DFT results

DFT-r2SCAN predicts that Li2SiSe2S [Cmc21] has a computed bandgap of 2.76 eV. DFT-HSE06 predicts that Au4Si [I-42m] has a computed bandgap of 0.00 eV. HISS gives a film, in (10-10) orientation, of MoVC<sub>2</sub> (roughly 10 Å in thickness, outermost C sites occupied by Si) a computed bandgap of 0.00 eV. DFT-HSE06 gives CoSi (cobalt monosilicide) [C2/m, No. 12] a computed bandgap of 0.00 eV. DFT-PBEsol predicts that the (010) wurtzite-derived beryllium silicon nitride surface (5.7 Å thick film) has a computed bandgap of 3.92 eV. HSE12 predicts that the (100) ordered CuIn<sub>0.5</sub>Al<sub>0.5</sub>Se<sub>2</sub> surface [I-42m, No. 121] (8.5 Å thick film) has a computed bandgap of 1.42 eV. DFT-r2SCAN gives the (110) ordered Sr<sub>0.5</sub>Ca<sub>2.5</sub>Zn<sub>2</sub> surface [P4/mmm, No. 123] (5.2 Å thick film) a computed bandgap of 0.00 eV. DFT-r2SCAN gives the (010) YSbS<sub>3</sub> surface [P2<sub>1</sub>/m, No. 11] (6.1 Å thick film) a computed bandgap of 1.37 eV. HSEsol predicts that K2LiAlP2 [Ibam] has a computed bandgap of 2.63 eV. DFT (LDA) gives the (100) ordered Ta<sub>0.875</sub>Nb<sub>0.125</sub> surface [I4/mmm, No. 139] (4.6 Å thick film) a computed bandgap of 0.00 eV. DD-RSH-CAM predicts that Sc<sub>3</sub>InSi<sub>4</sub>O<sub>14</sub> [R-3m, No. 166] has a computed bandgap of 6.30 eV. DFT-PBEsol gives a film, in (110) orientation, of Ta<sub>4</sub>VMo (roughly 9 Å in thickness, outermost V sites occupied by Ti) a computed bandgap of 0.00 eV. OFR2 gives Sc<sub>4</sub>C<sub>2</sub>SbAs [Amm2, No. 38] a computed bandgap of 0.00 eV. DFT-HSE06 gives ordered BiAl0.75Ga0.25O3 [#3] a computed bandgap of 3.44 eV. HSE06+D3 predicts that a 2D slab of Bi<sub>2</sub>S<sub>2</sub>Se [R-3m, No. 166] (2-layer) has a computed bandgap of 1.62 eV. DFT-HSE06 gives a (100) film of Y2NBi (about 11 Å thick (on the ordered crystal's own axes), with Al for the outermost Y) a computed bandgap of 0.00 eV. DFT-PBEsol predicts that a film, in (010) orientation, of ordered Sr<sub>0.5</sub>Ca<sub>0.5</sub>Ga (roughly 8 angstroms thick, using the ordered phase's crystallographic axes, outermost calcium atoms replaced by cadmium) has a computed bandgap of 0.00 eV. DFT-HSE06 predicts that SrSc2O4 [Cmcm] has a computed bandgap of 4.44 eV. DFT-HSE06 predicts that the (11-20) ordered Sr<sub>0.5</sub>Ca<sub>0.5</sub>CuAs surface [P-3m1, No. 164] (8.3 Å thick film) has a computed bandgap of 1.11 eV. DFT-HSE06 gives the (001) HfZr<sub>2</sub>CN<sub>2</sub> surface [I4/mmm, No. 139] (13.8 Å thick film) a computed bandgap of 0.00 eV. DFT-HSE06 gives the (110) Ti<sub>4</sub>TaAl<sub>5</sub> surface [P2/m, No. 10] (5.2 Å thick film) a computed bandgap of 0.00 eV. DFT-r2SCAN gives Co<sub>8</sub>FeRu<sub>5</sub>Ni<sub>2</sub> [I-42m, No. 121] a computed bandgap of 0.00 eV. DFT-HSE06 gives the (010) Sr<sub>5</sub>Si<sub>4</sub> surface [C2/m, No. 12] (9.6 Å thick film) a computed bandgap of 0.00 eV. DFT-PBEsol predicts that ZrTiNbN<sub>3</sub> [I4mm, No. 107] has a computed bandgap of 0.00 eV.